Relaxed structures from a DFT study of interstitial Ti at the Frank partial of vacancy type in Si (Fd-3m)

They can include metastable forms and reference structures, such as a clean host or a free molecule. Learned potentials proposed many of the starting structures, and made any amorphous part.

The defect in the dipole's cell (Si616Ti, charge +1, net moment 1 μB), relaxed in r2SCAN:
617
Lattice="21.269 -20.057 -2.2998 19.0102 20.057 1.6686 0 0 15.3992" pbc="T T T"
Si 34.024 -6.048 -0.573
Si 34.036 -3.648 -0.593
Si 29.588 -3.296 -0.618
Si 36.273 -2.788 -0.609
Si 31.853 -7.072 -0.549
Si 22.988 -13.395 -0.357
Si 23.013 -11.046 -0.363
Si 29.71 -10.617 -0.446
Si 25.241 -10.187 -0.392
Si 25.262 -7.834 -0.396
Si 20.731 -7.299 -0.357
Si 27.452 -6.865 -0.432
Si 20.724 -4.992 -0.353
Si 27.491 -4.499 -0.419
Si 22.926 -4.217 -0.367
Si 18.606 -1.134 -0.369
Si 18.432 -17.276 -0.329
Si 20.706 -16.526 -0.339
Si 20.733 -14.177 -0.335
Si 16.181 -13.315 -0.296
Si 16.193 -10.953 -0.29
Si 18.476 -10.339 -0.326
Si 18.491 -8.021 -0.335
Si 14.016 -6.875 -0.291
Si 14.035 -4.542 -0.328
Si 16.341 -4.167 -0.343
Si 22.785 -1.934 -0.294
Si 11.756 -9.704 -0.191
Si 11.726 -7.318 -0.16
Si 24.907 -1.122 -0.227
Si 24.767 1.148 -0.162
Si 7.353 -6.048 -0.081
Si 27.009 1.524 -0.082
Si 7.388 -3.633 -0.039
Si 9.658 -2.885 -0.045
Si 2.814 -0.383 0.048
Si 7.31 0.435 0.134
Si 9.546 -0.351 0.245
Si 30.745 0.508 1.077
Si 32.948 -0.402 1.239
Si 32.894 -2.856 1.33
Si 13.184 -1.367 1.275
Si 39.699 -0.38 1.313
Si 37.453 0.396 1.294
Si 30.695 -6.393 1.386
Si 30.755 -3.979 1.37
Ti 28.945 -1.812 1.408
Si 15.463 -1.137 1.431
Si 30.594 2.99 1.367
Si 32.885 3.673 1.373
Si 32.914 6.093 1.413
Si 26.362 -13.275 1.541
Si 26.382 -10.904 1.529
Si 28.569 -9.922 1.488
Si 28.581 -7.542 1.489
Si 24.117 -7.154 1.54
Si 24.114 -4.82 1.547
Si 26.328 -3.901 1.544
Si 15.431 1.127 1.529
Si 28.546 7.372 1.49
Si 28.517 9.757 1.521
Si 21.854 -17.291 1.583
Si 24.114 -16.497 1.574
Si 17.314 -14.118 1.621
Si 24.132 -14.137 1.566
Si 19.591 -13.423 1.594
Si 19.616 -11.083 1.594
Si 21.87 -10.322 1.568
Si 15.108 -10.085 1.643
Si 21.887 -7.987 1.564
Si 15.105 -7.742 1.629
Si 17.396 -7.237 1.594
Si 17.419 -4.94 1.582
Si 19.638 -4.224 1.576
Si 12.965 -3.653 1.596
Si 19.625 -1.918 1.563
Si 21.771 -1.146 1.62
Si 17.538 1.951 1.602
Si 26.239 4.605 1.645
Si 26.255 6.934 1.615
Si 24.073 10.989 1.617
Si 24.088 13.349 1.627
Si 12.834 -10.63 1.717
Si 26.177 -1.564 1.682
Si 21.703 1.155 1.68
Si 17.354 4.229 1.678
Si 23.941 4.196 1.654
Si 12.77 4.417 1.74
Si 19.553 5.008 1.666
Si 19.542 7.315 1.675
Si 14.986 7.806 1.716
Si 21.779 8.044 1.653
Si 15.016 10.166 1.72
Si 21.793 10.363 1.651
Si 17.244 11.043 1.689
Si 17.273 13.395 1.689
Si 19.528 14.187 1.667
Si 19.557 16.537 1.675
Si 21.83 17.292 1.665
Si 8.409 -6.989 1.828
Si 10.654 -6.363 1.79
Si 10.66 -3.946 1.838
Si 23.848 1.923 1.773
Si 12.798 6.794 1.757
Si 10.559 10.58 1.771
Si 3.971 -3.549 1.915
Si 6.242 -2.802 1.903
Si 27.705 0.352 1.856
Si 3.99 2.796 1.949
Si 10.69 3.139 1.935
Si 6.226 3.651 1.938
Si 6.235 6.043 1.912
Si 8.415 7.039 1.879
Si 6.191 -0.39 2.034
Si 3.954 0.404 1.985
Si 10.565 0.675 2.226
Si 29.778 -0.334 3.082
Si 12.607 -0.121 3.142
Si 36.275 -2.787 3.238
Si 36.324 -0.393 3.21
Si 34.096 0.419 3.168
Si 31.855 -7.07 3.316
Si 34.025 -6.048 3.271
Si 34.038 -3.648 3.252
Si 29.494 -3.368 3.319
Si 34.023 2.834 3.286
Si 36.296 3.574 3.27
Si 29.709 -10.615 3.413
Si 27.416 -6.922 3.432
Si 16.462 -1.899 3.376
Si 14.222 1.583 3.448
Si 29.623 4.019 3.357
Si 29.622 6.43 3.396
Si 31.869 7.041 3.356
Si 18.431 -17.278 3.521
Si 20.704 -16.53 3.511
Si 20.729 -14.183 3.516
Si 22.983 -13.404 3.495
Si 23.004 -11.059 3.49
Si 18.481 -10.334 3.525
Si 25.228 -10.211 3.462
Si 18.496 -8.016 3.516
Si 25.238 -7.868 3.465
Si 20.736 -7.295 3.495
Si 20.734 -4.987 3.496
Si 27.458 -4.587 3.455
Si 14.035 -4.543 3.522
Si 16.342 -4.167 3.506
Si 22.939 -4.215 3.487
Si 22.814 -1.929 3.53
Si 18.607 -1.135 3.477
Si 18.545 1.164 3.53
Si 25.167 7.791 3.545
Si 25.165 10.133 3.534
Si 27.44 10.682 3.465
Si 16.191 -13.307 3.555
Si 16.199 -10.946 3.561
Si 14.017 -6.875 3.559
Si 24.943 -1.122 3.606
Si 20.686 1.939 3.59
Si 27.321 3.717 3.572
Si 13.971 3.867 3.64
Si 20.648 4.245 3.586
Si 16.158 4.82 3.613
Si 22.864 4.968 3.579
Si 16.153 7.148 3.632
Si 22.882 7.267 3.574
Si 18.378 7.997 3.605
Si 18.396 10.329 3.609
Si 20.649 11.102 3.581
Si 13.9 13.262 3.645
Si 20.675 13.44 3.586
Si 16.127 14.136 3.618
Si 22.952 14.146 3.561
Si 16.149 16.499 3.613
Si 18.407 17.3 3.603
Si 11.757 -9.704 3.66
Si 11.726 -7.317 3.69
Si 24.901 1.145 3.689
Si 11.661 7.486 3.695
Si 11.697 9.875 3.693
Si 13.874 10.884 3.651
Si 7.353 -6.048 3.769
Si 7.388 -3.632 3.811
Si 9.658 -2.884 3.805
Si 9.556 6.314 3.805
Si 2.815 -0.382 3.899
Si 0.567 0.391 3.878
Si 27.197 1.411 3.869
Si 7.362 2.87 3.867
Si 9.545 3.885 3.854
Si 7.309 0.436 3.984
Si 9.545 -0.35 4.094
Si 13.185 -1.368 5.124
Si 33.001 -0.416 5.074
Si 37.456 0.395 5.147
Si 30.813 0.487 5.067
Si 30.713 -6.35 5.244
Si 30.735 -3.924 5.214
Si 32.899 -2.859 5.17
Si 39.701 -0.381 5.165
Si 32.907 3.691 5.233
Si 28.572 -9.906 5.348
Si 28.604 -7.523 5.345
Si 15.464 -1.137 5.279
Si 30.637 2.99 5.261
Si 32.928 6.104 5.267
Si 28.549 7.374 5.345
Si 21.855 -17.29 5.434
Si 24.114 -16.495 5.425
Si 24.134 -14.134 5.417
Si 19.592 -13.423 5.446
Si 26.364 -13.27 5.394
Si 19.615 -11.085 5.447
Si 26.388 -10.897 5.383
Si 21.868 -10.323 5.42
Si 21.884 -7.99 5.419
Si 17.396 -7.237 5.444
Si 24.109 -7.154 5.398
Si 17.421 -4.94 5.431
Si 24.116 -4.825 5.408
Si 19.641 -4.224 5.424
Si 26.309 -3.895 5.389
Si 12.965 -3.653 5.446
Si 19.637 -1.918 5.401
Si 15.43 1.128 5.377
Si 17.537 1.95 5.448
Si 28.518 9.758 5.373
Si 17.315 -14.119 5.473
Si 15.108 -10.086 5.494
Si 15.105 -7.743 5.479
Si 21.788 -1.15 5.453
Si 21.728 1.151 5.505
Si 17.355 4.229 5.526
Si 23.946 4.19 5.499
Si 26.244 4.591 5.495
Si 19.553 5.009 5.514
Si 26.261 6.924 5.46
Si 19.541 7.315 5.524
Si 21.778 8.044 5.502
Si 21.793 10.363 5.5
Si 17.243 11.043 5.538
Si 24.073 10.991 5.466
Si 17.272 13.395 5.538
Si 24.088 13.35 5.477
Si 19.528 14.188 5.516
Si 19.557 16.537 5.525
Si 21.83 17.293 5.515
Si 12.833 -10.633 5.568
Si 10.654 -6.363 5.64
Si 26.106 -1.595 5.55
Si 23.878 1.914 5.593
Si 12.77 4.417 5.59
Si 12.797 6.794 5.606
Si 14.985 7.806 5.565
Si 15.016 10.166 5.57
Si 10.558 10.581 5.627
Si 8.409 -6.989 5.678
Si 10.66 -3.946 5.688
Si 8.415 7.04 5.733
Si 3.97 -3.548 5.764
Si 6.242 -2.801 5.753
Si 3.954 0.404 5.836
Si 3.989 2.796 5.8
Si 10.69 3.139 5.785
Si 6.226 3.652 5.79
Si 6.234 6.044 5.765
Si 6.192 -0.39 5.884
Si 27.71 0.119 5.856
Si 10.565 0.675 6.076
Si 29.725 -0.664 6.829
Si 12.607 -0.122 6.991
Si 34.094 0.414 7.03
Si 34.027 -6.05 7.121
Si 34.036 -3.651 7.098
Si 29.586 -3.146 7.112
Si 36.273 -2.789 7.088
Si 36.323 -0.395 7.063
Si 34.032 2.831 7.141
Si 36.301 3.574 7.124
Si 31.858 -7.074 7.162
Si 16.47 -1.898 7.22
Si 29.616 4.01 7.216
Si 29.62 6.423 7.249
Si 31.867 7.037 7.208
Si 22.992 -13.389 7.345
Si 23.02 -11.038 7.34
Si 29.711 -10.616 7.264
Si 25.249 -10.17 7.312
Si 25.281 -7.811 7.313
Si 20.728 -7.301 7.347
Si 27.472 -6.811 7.277
Si 20.725 -4.994 7.349
Si 27.507 -4.431 7.294
Si 22.925 -4.221 7.34
Si 18.616 -1.136 7.318
Si 14.22 1.582 7.296
Si 27.439 10.682 7.315
Si 18.436 -17.276 7.374
Si 20.709 -16.525 7.363
Si 20.736 -14.175 7.367
Si 16.181 -13.318 7.405
Si 16.193 -10.955 7.411
Si 18.475 -10.341 7.376
Si 18.489 -8.022 7.367
Si 14.016 -6.875 7.409
Si 14.037 -4.542 7.372
Si 16.344 -4.166 7.355
Si 22.766 -1.939 7.395
Si 18.555 1.164 7.367
Si 20.699 1.936 7.42
Si 27.314 3.688 7.414
Si 20.649 4.242 7.432
Si 22.864 4.964 7.424
Si 22.882 7.263 7.42
Si 25.167 7.789 7.387
Si 25.165 10.131 7.381
Si 20.648 11.102 7.43
Si 20.675 13.44 7.436
Si 22.951 14.148 7.41
Si 11.755 -9.705 7.51
Si 11.726 -7.318 7.54
Si 24.876 -1.122 7.46
Si 13.971 3.867 7.489
Si 16.158 4.82 7.461
Si 16.153 7.147 7.481
Si 11.662 7.484 7.546
Si 18.378 7.997 7.454
Si 11.699 9.873 7.546
Si 18.395 10.33 7.458
Si 13.874 10.884 7.5
Si 13.899 13.263 7.493
Si 16.127 14.136 7.467
Si 16.148 16.5 7.462
Si 18.407 17.3 7.453
Si 7.352 -6.046 7.618
Si 24.843 1.147 7.553
Si 7.387 -3.631 7.66
Si 9.658 -2.884 7.655
Si 0.568 0.391 7.73
Si 27.12 1.393 7.711
Si 7.362 2.869 7.718
Si 9.545 3.883 7.705
Si 9.557 6.312 7.657
Si 2.815 -0.382 7.75
Si 7.309 0.435 7.835
Si 9.546 -0.35 7.945
Si 30.726 0.374 8.817
Si 32.959 -0.422 8.917
Si 30.733 -3.894 9.038
Si 32.907 -2.862 9.023
Si 13.191 -1.367 8.973
Si 39.699 -0.381 9.016
Si 37.454 0.397 9
Si 30.714 -6.329 9.082
Si 15.472 -1.137 9.126
Si 30.613 2.921 9.087
Si 32.883 3.665 9.079
Si 32.916 6.084 9.116
Si 26.365 -13.264 9.242
Si 26.391 -10.889 9.23
Si 28.572 -9.892 9.191
Si 28.61 -7.503 9.187
Si 24.117 -7.142 9.242
Si 26.308 -3.859 9.236
Si 15.434 1.127 9.22
Si 28.545 7.37 9.194
Si 28.516 9.756 9.223
Si 21.857 -17.289 9.285
Si 24.115 -16.493 9.275
Si 17.313 -14.122 9.322
Si 24.136 -14.131 9.267
Si 19.59 -13.423 9.295
Si 19.616 -11.084 9.295
Si 21.871 -10.318 9.269
Si 15.104 -10.09 9.343
Si 21.89 -7.986 9.266
Si 15.102 -7.746 9.329
Si 17.391 -7.24 9.294
Si 17.417 -4.943 9.282
Si 24.12 -4.814 9.255
Si 19.635 -4.226 9.276
Si 12.966 -3.652 9.295
Si 19.616 -1.921 9.26
Si 21.758 -1.149 9.316
Si 17.542 1.949 9.288
Si 23.937 4.19 9.349
Si 26.237 4.591 9.327
Si 26.256 6.923 9.302
Si 21.778 8.043 9.348
Si 21.793 10.362 9.348
Si 24.071 10.993 9.311
Si 24.087 13.352 9.325
Si 12.83 -10.638 9.416
Si 26.076 -1.567 9.398
Si 21.69 1.151 9.361
Si 23.829 1.918 9.448
Si 17.355 4.227 9.374
Si 12.771 4.416 9.44
Si 19.552 5.007 9.36
Si 19.541 7.314 9.371
Si 14.986 7.806 9.415
Si 15.017 10.166 9.419
Si 17.244 11.043 9.388
Si 17.272 13.395 9.388
Si 19.528 14.187 9.366
Si 19.557 16.537 9.375
Si 21.83 17.292 9.365
Si 8.409 -6.987 9.526
Si 10.654 -6.362 9.489
Si 10.661 -3.945 9.537
Si 12.798 6.793 9.457
Si 10.56 10.581 9.479
Si 3.97 -3.55 9.615
Si 6.242 -2.802 9.603
Si 10.692 3.138 9.635
Si 6.226 3.652 9.64
Si 6.236 6.044 9.616
Si 8.415 7.039 9.585
Si 6.192 -0.39 9.735
Si 27.68 0.149 9.705
Si 3.954 0.404 9.687
Si 3.99 2.796 9.65
Si 10.569 0.674 9.926
Si 29.692 -0.665 10.68
Si 12.614 -0.12 10.84
Si 34.045 -3.653 10.947
Si 29.573 -3.135 10.942
Si 36.277 -2.787 10.938
Si 36.307 -0.393 10.91
Si 34.07 0.409 10.868
Si 31.857 -7.061 11.003
Si 34.031 -6.049 10.972
Si 34.023 2.825 10.987
Si 36.295 3.571 10.973
Si 29.611 3.988 11.046
Si 29.712 -10.611 11.106
Si 27.471 -6.805 11.119
Si 27.506 -4.426 11.135
Si 16.463 -1.899 11.076
Si 14.231 1.582 11.145
Si 29.617 6.409 11.092
Si 31.861 7.031 11.055
Si 18.432 -17.276 11.222
Si 20.706 -16.525 11.211
Si 20.735 -14.175 11.215
Si 22.991 -13.388 11.194
Si 23.021 -11.036 11.188
Si 18.474 -10.341 11.224
Si 25.25 -10.167 11.159
Si 18.49 -8.022 11.215
Si 25.282 -7.808 11.157
Si 20.729 -7.3 11.194
Si 20.727 -4.993 11.199
Si 14.034 -4.543 11.222
Si 16.34 -4.167 11.205
Si 22.929 -4.217 11.189
Si 22.759 -1.937 11.25
Si 18.607 -1.136 11.179
Si 18.533 1.163 11.221
Si 25.161 7.798 11.226
Si 25.163 10.137 11.225
Si 27.438 10.685 11.162
Si 16.178 -13.32 11.253
Si 16.192 -10.957 11.26
Si 14.015 -6.876 11.258
Si 24.866 -1.113 11.318
Si 20.67 1.939 11.273
Si 27.302 3.717 11.252
Si 13.974 3.865 11.338
Si 20.642 4.245 11.282
Si 16.16 4.819 11.311
Si 22.857 4.968 11.272
Si 16.155 7.147 11.331
Si 22.878 7.267 11.269
Si 18.38 7.995 11.303
Si 18.396 10.328 11.307
Si 20.649 11.1 11.28
Si 13.901 13.262 11.342
Si 20.675 13.439 11.286
Si 16.128 14.136 11.317
Si 22.951 14.145 11.26
Si 16.149 16.499 11.312
Si 18.407 17.3 11.303
Si 11.755 -9.705 11.357
Si 11.725 -7.318 11.389
Si 24.804 1.155 11.397
Si 11.663 7.483 11.396
Si 11.701 9.872 11.395
Si 13.875 10.884 11.351
Si 7.353 -6.048 11.468
Si 7.388 -3.632 11.51
Si 9.659 -2.885 11.504
Si 27.07 1.436 11.536
Si 9.559 6.31 11.506
Si 2.813 -0.383 11.601
Si 0.566 0.392 11.58
Si 7.363 2.868 11.567
Si 9.546 3.882 11.554
Si 7.311 0.435 11.684
Si 9.547 -0.351 11.794
Si 30.714 0.354 12.672
Si 30.756 -3.895 12.845
Si 13.187 -1.366 12.824
Si 32.956 -0.42 12.773
Si 37.444 0.396 12.847
Si 30.713 -6.335 12.93
Si 32.921 -2.856 12.872
Si 39.693 -0.38 12.865
Si 30.603 2.913 12.93
Si 32.875 3.659 12.926
Si 28.573 -9.898 13.036
Si 28.607 -7.51 13.027
Si 15.465 -1.137 12.98
Si 32.912 6.081 12.964
Si 28.542 7.376 13.032
Si 21.856 -17.289 13.133
Si 24.115 -16.494 13.123
Si 24.135 -14.132 13.115
Si 19.59 -13.423 13.144
Si 26.365 -13.267 13.089
Si 19.616 -11.083 13.144
Si 26.39 -10.892 13.076
Si 21.871 -10.318 13.116
Si 21.89 -7.984 13.113
Si 17.392 -7.239 13.143
Si 24.117 -7.14 13.087
Si 17.415 -4.942 13.131
Si 24.128 -4.809 13.104
Si 19.634 -4.226 13.124
Si 26.321 -3.849 13.084
Si 12.965 -3.652 13.145
Si 19.622 -1.92 13.117
Si 15.435 1.128 13.079
Si 26.247 6.949 13.144
Si 28.515 9.759 13.068
Si 17.312 -14.121 13.17
Si 15.105 -10.089 13.192
Si 15.103 -7.745 13.178
Si 26.099 -1.55 13.24
Si 21.767 -1.147 13.176
Si 21.667 1.153 13.209
Si 17.542 1.95 13.151
Si 17.355 4.228 13.227
Si 23.929 4.197 13.199
Si 26.221 4.627 13.158
Si 19.553 5.007 13.214
Si 19.542 7.314 13.224
Si 21.779 8.043 13.201
Si 21.793 10.362 13.199
Si 17.244 11.042 13.239
Si 24.073 10.988 13.164
Si 24.088 13.348 13.176
Si 17.272 13.394 13.239
Si 19.527 14.187 13.217
Si 19.556 16.537 13.225
Si 21.829 17.292 13.216
Si 12.831 -10.634 13.265
Si 10.654 -6.363 13.339
Si 23.798 1.925 13.292
Si 12.773 4.413 13.289
Si 12.8 6.79 13.306
Si 14.987 7.805 13.265
Si 15.017 10.166 13.27
Si 10.56 10.589 13.325
Si 8.409 -6.989 13.377
Si 10.66 -3.945 13.388
Si 8.416 7.043 13.43
Si 3.971 -3.55 13.464
Si 6.242 -2.802 13.452
Si 27.648 0.227 13.513
Si 3.955 0.405 13.535
Si 3.991 2.796 13.499
Si 10.692 3.136 13.484
Si 6.227 3.653 13.489
Si 6.236 6.046 13.463
Si 6.193 -0.391 13.583
Si 10.566 0.673 13.776
Si 29.625 -0.581 14.546
Si 12.609 -0.121 14.692
Si 34.068 0.407 14.725
Si 36.306 -0.394 14.764
Si 34.02 2.824 14.833
Si 36.293 3.571 14.821
Si 16.462 -1.898 14.927
Si 29.598 4.016 14.872
Si 29.613 6.428 14.933
Si 31.862 7.035 14.902
Si 14.224 1.582 14.998
Si 27.439 10.682 15.013
Si 18.546 1.165 15.083
Si 20.688 1.939 15.142
Si 27.284 3.788 15.085
Si 20.646 4.245 15.136
Si 22.861 4.969 15.129
Si 22.881 7.267 15.123
Si 25.166 7.79 15.089
Si 25.164 10.132 15.082
Si 20.649 11.101 15.13
Si 20.675 13.439 15.136
Si 22.952 14.145 15.11
Si 13.972 3.866 15.19
Si 16.159 4.82 15.163
Si 16.154 7.147 15.182
Si 11.663 7.483 15.242
Si 18.38 7.996 15.155
Si 11.7 9.872 15.24
Si 18.396 10.329 15.158
Si 13.875 10.885 15.201
Si 13.898 13.264 15.196
Si 16.126 14.136 15.168
Si 16.148 16.5 15.164
Si 18.406 17.3 15.154
Si 0.567 0.391 15.426
Si 7.363 2.869 15.416
Si 9.546 3.882 15.402
Si 9.558 6.311 15.352
